We ran r2SCAN+D3(BJ) on SnGeSSe3 [P21/m, no. 11] ((100) biaxial strain, ε = +3%) and found that its strain energy per atom is 18.58 meV per atom and its ⟨σ_∥⟩ (tension positive) is 4.009 GPa.